First-principles data

With MACE-MPA-0 (machine-learned potential), we obtain for intermetallic Ti2Fe3Pt4 (C2/m) a formation enthalpy of -0.55 eV/atom. With DFT-HSE06, we obtain for substitutional Cd on the Cu site in CuHg2BSe4 (I-4) (1/5 substitution) a ΔE_sub of 0.37 eV. Calculations on Ti2Co3Cu3 (Fmmm) with EAM (force field) (remark: doubtful: it relaxed to a cell whose proportions differ from the given one's by over 8%) yield a volume per atom of 12.8 Å^3/atom. Calculations on a neutral vacancy on the Fe sublattice (13-fold site) in Fe6Al2B (iron aluminum boride) (P-62m) (27 atoms/cell) with r2SCAN+rVV10 yield a DOS within ~0.4 eV of EF of 0.490 states/eV per atom, a spin polarization near the Fermi level of -47.69 %, a net spin magnetic moment per cell of 40.9 μB and a maximum atom-resolved spin moment of 2.703 μB. With DFT-r2SCAN, we obtain for a neutral Pd-on-Zn antisite defect in intermetallic WPd6Zn (P4/mmm) (32-atom supercell, referenced to the pure elements) a defect formation enthalpy ΔHf of 1.20 eV. With optB88-vdW, we obtain for substitutional Au on the Nb site in diniobium carbide (P-3m1) (1/18 substitution) a DOS within ~0.4 eV of EF of 0.471 states/eV per atom. Calculations on Fe7GaAl4 (P-3m1) with PET-OMat-S (machine-learned potential) yield a c44 of 49.40 GPa, a VRH Poisson's ratio of 0.288, a polycrystalline longitudinal sound velocity of 5.556 km/s, a transverse elastic wave velocity in the polycrystal of 3.029 km/s and an elastic Debye temperature θD of 435.9 K. With DFT-r2SCAN, we obtain for a (100) film of Ni5Ge (nickel germanide) (≈11 Å thick, Ni → Co substitution at the outermost Ni sites) a net magnetization of 0.66 μB/atom. Calculations on intermetallic LuNiGa2 (Cmcm) with DFT-r2SCAN yield an elastic Debye temperature θD of 341.4 K. Calculations on the (10-10) surface of Ba4SiGe (R-3m) (9.6-Å-thick slab) with DFT-r2SCAN yield a surface energy per unit area of 0.42 J/m2. Calculations on the (11-20) surface of NiCuF6 (R-3) (4.9 Å film) with PET-OMat-S (machine-learned potential) yield a surface energy per unit area of 0.47 J/m2. Calculations on substitutional Cl on the Te site (site 3 of 8) in MgCd7Te8 (magnesium cadmium telluride) (Cm) (1/24 substitution) with DFT-HSE06 (remark: doubtful: it includes the strain energy of another functional's geometry) yield a ΔE_sub of 0.75 eV.